Computed values

Au₆Ba₂GaGe [Immm] | r²SCAN | permittivity at 633 nm (ε1): -5.5 | permittivity at 633 nm (ε2): 12
B₆Ir₁₂Y [R-3m] | r²SCAN | permittivity at 633 nm (ε1): 5.1 | permittivity at 633 nm (ε2): 32
lacunar spinel GaSe₈V₄ [F-43m] | r²SCAN | permittivity at 633 nm (ε1): 14 | permittivity at 633 nm (ε2): 9.8
ScMnRh2 [P4/mmm] | r²SCAN | permittivity at 633 nm (ε1): -1.6 | permittivity at 633 nm (ε2): 16
B₂MgRh₂ [Fddd] | r²SCAN | permittivity at 633 nm (ε1): 2.9 | permittivity at 633 nm (ε2): 22
Zr2Pd3Ga4 [Cmce] | r²SCAN | permittivity at 633 nm (ε1): -3.7 | permittivity at 633 nm (ε2): 17
Ti8PdAu3 [P4/mmm] | r²SCAN | permittivity at 633 nm (ε1): -3.1 | permittivity at 633 nm (ε2): 27
In₂Pt₉Zr [P4/mmm] | r²SCAN | permittivity at 633 nm (ε1): 6.9 | permittivity at 633 nm (ε2): 43
In₆La₅Mg [Immm] | r²SCAN | permittivity at 633 nm (ε1): -3.5 | permittivity at 633 nm (ε2): 27
Ge₄La₂Pd₄Sr [Immm] | r²SCAN | permittivity at 633 nm (ε1): -0.56 | permittivity at 633 nm (ε2): 9.4
Ga₈Sr₃Zn₃ [C2/m] | r²SCAN | permittivity at 633 nm (ε1): -13 | permittivity at 633 nm (ε2): 22
BaMg12Au6 [R-3m] | r²SCAN | permittivity at 633 nm (ε1): -16 | permittivity at 633 nm (ε2): 18
BiCuRh₂ [Fm-3m] | r²SCAN | permittivity at 633 nm (ε1): -2.0 | permittivity at 633 nm (ε2): 15
Ca3Au4Ga4 [Immm] | r²SCAN | permittivity at 633 nm (ε1): -13 | permittivity at 633 nm (ε2): 9.6
Cu₃IrMg₂ [R-3m] | r²SCAN | permittivity at 633 nm (ε1): -3.8 | permittivity at 633 nm (ε2): 25
CoLa₃Sb [Pm-3m] | r2SCAN+rVV10 | permittivity at 633 nm (ε1): 4.3 | permittivity at 633 nm (ε2): 11
Cu₃Ga₄IrY₂ [P-4m2] | r²SCAN | permittivity at 633 nm (ε1): -8.2 | permittivity at 633 nm (ε2): 13
Al₅Au₃Ba₂ [Ibam] | r²SCAN | permittivity at 633 nm (ε1): -7.8 | permittivity at 633 nm (ε2): 14
Ba3Ca2Bi4 [C2/m] | r2SCAN+rVV10 | permittivity at 633 nm (ε1): 17 | permittivity at 633 nm (ε2): 7.4
GaIrMgPd [Pmmm] | r²SCAN | permittivity at 633 nm (ε1): -3.4 | permittivity at 633 nm (ε2): 14
ErNiC2 [Amm2] | r²SCAN | permittivity at 633 nm (ε1): 8.5 | permittivity at 633 nm (ε2): 16
Se₄Zr₃ [Cmmm] | r²SCAN | permittivity at 633 nm (ε1): -4.1 | permittivity at 633 nm (ε2): 4.5
MnRhRuSb [F-43m] | r²SCAN | permittivity at 633 nm (ε1): 7.2 | permittivity at 633 nm (ε2): 17
Au₃Zn₈ [C2/m] | r²SCAN | permittivity at 633 nm (ε1): -26 | permittivity at 633 nm (ε2): 25
AlAu₄Cu₅ [P-1] | r²SCAN | permittivity at 633 nm (ε1): -11 | permittivity at 633 nm (ε2): 5.7
C₃OSc₈Se₄ [R-3m] | r²SCAN | permittivity at 633 nm (ε1): 11 | permittivity at 633 nm (ε2): 5.1
Ca₂GaNSr [P4/mmm] | r2SCAN+rVV10 | permittivity at 633 nm (ε1): 3.9 | permittivity at 633 nm (ε2): 5.2
AuP₂Y [P4/nmm] | r²SCAN | permittivity at 633 nm (ε1): 3.9 | permittivity at 633 nm (ε2): 15
As₃P₂SSc₆ [C2/m] | r²SCAN | permittivity at 633 nm (ε1): 10 | permittivity at 633 nm (ε2): 11
La2Pt3AlGe4 [P-4m2] | r²SCAN | permittivity at 633 nm (ε1): 3.1 | permittivity at 633 nm (ε2): 15
AlPtSSc₂ [P4/nmm] | r²SCAN | permittivity at 633 nm (ε1): -2.8 | permittivity at 633 nm (ε2): 10
palladium diantimonide (PdSb₂) [Pnnm] | r²SCAN | permittivity at 633 nm (ε1): 5.4 | permittivity at 633 nm (ε2): 33